Calculated properties

Q: What does HSE give for Ba3SrNb2O9 in P-3m1 (+4.5% shear strain between [0001] and [11-20])?
A: The calculated band gap is 4.41 eV.

Q: What does SevenNet-l3i5 (machine-learned potential) give for BaCoZn3 in Pm-3m?
A: The volume is 21.8 Å³/atom.

Task: estimate the r²SCAN result for Sn3Ga in Pm-3m (remark: doubtful).
Answer: mean Fermi velocity 9.574 10⁵ m/s

Task: estimate the WC result for TaNb2Co2Al7 in Cm (remark: doubtful: the average over energy may be far from the value at the Fermi level itself, and can even change the other way).
Answer: density of states within about 0.4 eV of the Fermi level 0.662 states/eV per atom

Task: estimate the PET-OMAD-S (machine-learned potential) result for ordered AlP0.5As0.5 in R3m.
Answer: elastic Debye temperature 422.4 K

Q: What does SevenNet-0 (machine-learned potential) give for NbWCo10 in P312 (pressure: 1.5 GPa)?
A: The volume is 11.6 Å³/atom.

Q: What does GGA-PBEsol give for Fe5Ga2Ge in I4/mmm?
A: The net moment is 0.46 μB/atom.

Q: What does PET-MAD-S 1.6 (machine-learned potential) give for HgCd6Se5Te2 in R3m?
A: The elastic constant C44 is 13.21 GPa, the Poisson's ratio (Hill average) is 0.348, the longitudinal speed of sound in a polycrystal is 3.298 km/s, the transverse speed of sound in a polycrystal is 1.592 km/s and the elastic Debye temperature is 170.2 K.